Simulation summary

crystal & case & method & remark & result \\
\hline
aminated (001) surface of monoclinic HfO₂ with bridging NH₂ and OH densities of 3.8 and 3.8 nm⁻², respectively & reaction O-H* + HfCl4 → O-HfCl3* + HCl, supercell area 1.06 nm², p_gas = 10 Pa & transition-state theory on optB88-vdW//r²SCAN+rVV10 & r2SCAN+rVV10 missed its lab check on sticking probabilities; the slab has a lower form & log₁₀ of the net reaction rate per surface site (s⁻¹) at 150 °C, side reactions ignored 0.8; log₁₀ of the net reaction rate per surface site (s⁻¹) at 250 °C, side reactions ignored 3.0; log₁₀ of the net reaction rate per surface site (s⁻¹) at 350 °C, side reactions ignored 4.0; log₁₀ of the net reaction rate per surface site (s⁻¹) at 450 °C, side reactions ignored 4.0 \\
clean C54-type TiSi₂(001) in comparison with amorphous SiO₂ at a surface OH concentration of 4.1 per nm² & initial uptake of dimethylbis(methylcyclopentadienyl)hafnium with no inhibitor, 10 Pa precursor partial pressure & transition-state theory on optB88-vdW//r²SCAN+rVV10 (no better than guessing on published processes) & r2SCAN+rVV10 missed its lab check on sticking probabilities; first steps on ideal surfaces, not a film's selectivity; one patch of a glass that a learned potential made; the slab has a lower form; this approach missed its lab check on selectivity; uptake on TiSi2(001) may be too high & log10 of the uptake rate on TiSi₂(001) over that on SiO₂ at 150 °C 0.0; log10 of the uptake rate on TiSi₂(001) over that on SiO₂ at 250 °C 0.0; log10 of the uptake rate on TiSi₂(001) over that on SiO₂ at 350 °C 0.3 \\
disordered RuO2 layer on Ru(0001), with 3.8 OH per nm² (a model of ruthenium's native oxide) & reaction [C4H9S]* + Ru(EtCp)2 → EtCp* + [C4H9S]Ru(EtCp) (Ru(EtCp)2 = bis(ethylcyclopentadienyl)ruthenium) at a full inhibitor layer of butanethiol (bound by BuSH + OH* → C4H9S* + H2O; 3.8 per nm²), less one molecule per cell,, 1.57 nm² cell, gas at 10 Pa & transition-state theory on optB88-vdW//r²SCAN+rVV10 & not checked against measurements; from a constrained structure, not a true saddle; its electronic state is in doubt; one patch of a glass that a learned potential made; the reference layer relaxed to a lower form; with estimated vibrations & activation energy for reaction out of the adsorbed state from the Arrhenius equation at 250 °C 2.77 eV; log10(k/s⁻¹) from the adsorbed state at 250 °C -13.2; log10 of the reactive sticking probability at 250 °C -29.8 \\
bare TiN(100) & reaction CCTBA → Co2(CO)6* + C6H10* (CCTBA = dicobalt hexacarbonyl tert-butylacetylene) at a full inhibitor layer of aniline (bound by aniline → C6H6N* + ½ H2; 4.5 per nm²), 1.78 nm² cell & optB88-vdW//r²SCAN+rVV10 & not checked against measurements; a surface atom is drawn up, over an unknown barrier; from a constrained structure, not a true saddle; its electronic state is in doubt; the inhibitors move aside, over an unknown barrier & transition-state energy referenced to the reactants at infinite separation 4.58 eV; transition-state energy relative to the adsorbed state 5.39 eV \\
methylated amorphous SiO₂ with 2.8 × 10¹⁴ Si-CH₃/cm² and 1.4 × 10¹⁴ OH/cm² (SiOCH model) & N2H4 adsorbed on a full inhibitor layer of acetic acid (bound by AcOH + OH* → C2H3O2* + H2O; 0.7 per nm²), 1.45 nm² supercell & transition-state theory on r²SCAN+rVV10 & this method missed its lab check on layers' densities and losses; one patch of a glass that a learned potential made; the slab may have a lower form & log10 of the first-order rate constant for molecular desorption in s⁻¹ at 150 °C 12.0 \\
Cu (111), bare & reaction [CH3O3S]* + Ru(tmm)(CO)3 → [CH3O3S]Ru(tmm)(CO)2* + CO (Ru(tmm)(CO)3 = tricarbonyl(trimethylenemethane)ruthenium) at a full inhibitor layer of methanesulfonic acid (bound by MeSO3H → CH3SO3* + ½ H2; 5.4 per nm²), supercell area 1.48 nm², p_gas = 10 Pa & transition-state theory on optB88-vdW//r²SCAN+rVV10 & not checked against measurements; the reference layer relaxed to a lower form; with estimated vibrations & activation energy from the local Arrhenius slope for gaseous product desorption at 250 °C 0.26 eV; log10 k_des (k_des in s⁻¹) for the gaseous product at 250 °C 12.0 \\
bare Mo(110) & reaction Si(NCO)4 → Si(NCO)3* + NCO* at a full inhibitor layer of aniline (bound by aniline → C6H6N* + ½ H2; 2.6 per nm²), 1.54 nm² cell & optB88-vdW//r²SCAN+rVV10 & not checked against measurements & final-state energy with products adsorbed, relative to reactants at infinite separation 0.47 eV \\
W (110), bare & inhibitor layer of benzenethiol (bound by PhSH → C6H5S* + ½ H2), 0.7 molecules per nm² in a 1.48 nm² surface cell & r²SCAN+rVV10 & - & fractional surface coverage by the molecules' van der Waals spheres 0.28; maximum gap diameter, d_max 7.6 angstrom; mean molecular height above the surface, measured to the topmost atom 2.8 angstrom \\
Rh (111), bare & reaction Ru(EtCp)2 → Ru(EtCp)* + EtCp* (Ru(EtCp)2 = bis(ethylcyclopentadienyl)ruthenium), 0.99 nm² supercell & RPBE//r²SCAN+rVV10 & r2SCAN+rVV10 missed its lab check on barriers; a higher saddle may lie on the way; crowded by its periodic images; its electronic state is in doubt; r2SCAN+rVV10's magnetism here may be an artefact; the adsorbed molecule has a nearly broken bond & transition-state energy relative to the adsorbed state -0.01 eV \\
θ-TaN(0001), with a full layer of NH in the places of the next N & reaction N-H* + SiMe3(NMe2) → N-SiMe3* + HNMe2 (SiMe3(NMe2) = (dimethylamino)trimethylsilane), 0.89 nm² supercell & rev-vdW-DF2//r²SCAN+rVV10 & r2SCAN+rVV10 missed its lab check on barriers; a structure isn't fully relaxed; its electronic state is in doubt & transition-state energy relative to the adsorbed state 2.84 eV; transition-state energy referenced to the reactants at infinite separation 2.26 eV \\
Si₀.₅Ge₀.₅(100)-(2×1) slab with one Cl adsorbed on each atom of the surface dimers & reaction SiH3Cl → SiH3* + Cl* (opening one of the surface's Si-Ge bonds), supercell area 1.22 nm², p_gas = 10 Pa & transition-state theory on r²SCAN+rVV10 & this method missed its lab check on sticking probabilities; a lower path may exist; one random arrangement of the alloy; with estimated vibrations & log10 of the prefactor of the reaction from the adsorbed state in s⁻¹ at 250 °C 11.0; log10(k/s⁻¹) from the adsorbed state at 250 °C -12.2 \\
hydroxylated monoclinic ZrO2(-111), with 4.5 bridging OH per nm² & MoCl5 adsorbed on a full inhibitor layer of ethanol (bound by EtOH + OH* → C2H5O* + H2O; 4.5 per nm²), 1.33 nm² cell & transition-state theory on r²SCAN+rVV10 & not checked against measurements; with estimated vibrations & activation energy for molecular desorption from the Arrhenius equation at 400 °C 0.50 eV; log10 A (s⁻¹), molecular desorption, 400 °C 16.5; log10 of the first-order rate constant for molecular desorption in s⁻¹ at 250 °C 11.7; log10 of the first-order rate constant for molecular desorption in s⁻¹ at 400 °C 12.8 \\
Pt (111), bare & reaction Ru(EtCp)(NC4H4) → Ru(NC4H4)* + EtCp* (Ru(EtCp)(NC4H4) = (ethylcyclopentadienyl)(pyrrolyl)ruthenium), 1.07 nm² supercell & r²SCAN+rVV10 & not checked against measurements; its electronic state is in doubt & final-state energy with products adsorbed, relative to reactants at infinite separation -2.86 eV \\
OH-terminated amorphous Al₂O₃ (7.2 OH nm⁻²) & trimethylindium adsorbed on a full inhibitor layer of aniline (bound by aniline + OH* → C6H6N* + H2O; 4.5 per nm²), less one molecule per cell,, 1.11 nm² supercell & r²SCAN+rVV10 & one patch of a glass that a learned potential made; the slab has a lower form & shortest C–Al distance between the molecule and the surface (C in the molecule, Al in the surface) 2.49 angstrom; Δz of the precursor's In from the undisturbed layer's top heavy atom, positive above it -0.6 angstrom; adsorbate net charge from Bader analysis -0.03 e \\
Ru (0001), bare & reaction Ru(tmm)(CO)3 → Ru(tmm)(CO)2* + CO* (Ru(tmm)(CO)3 = tricarbonyl(trimethylenemethane)ruthenium) at a full inhibitor layer of butyl(dimethylamino)dimethylsilane (bound by SiMe2(nBu)(NMe2) → SiC8H20N* + ½ H2; 1.9 per nm²), less one molecule per cell,, supercell area 1.57 nm², p_gas = 10 Pa & transition-state theory on r²SCAN+rVV10 & not checked against measurements; the product can fall back, so it assumes a further step that takes 1 s; with estimated vibrations & log₁₀ of the net reaction rate per surface site (s⁻¹) at 150 °C, side reactions ignored -1.8; log₁₀ of the net reaction rate per surface site (s⁻¹) at 250 °C, side reactions ignored -1.4; log₁₀ of the net reaction rate per surface site (s⁻¹) at 350 °C, side reactions ignored -1.2 \\
bare C54-TiSi2(001) versus amorphous Si3N4 with 4.3 NH2 and 4.3 NH per nm² & initial uptake of tris(acetylacetonato)ruthenium with no inhibitor, precursor at 10 Pa & transition-state theory on r²SCAN+rVV10 (no better than guessing on published processes) & this method missed its lab check on sticking probabilities; first steps on ideal surfaces, not a film's selectivity; one patch of a glass that a learned potential made; the slab has a lower form; this approach missed its lab check on selectivity; uptake on TiSi2(001) may be too high & log10 of the uptake rate on TiSi₂(001) over that on Si₃N₄ at 150 °C 14.2; log10 of the uptake rate on TiSi₂(001) over that on Si₃N₄ at 250 °C 13; log10 of the uptake rate on TiSi₂(001) over that on Si₃N₄ at 350 °C 12.1 \\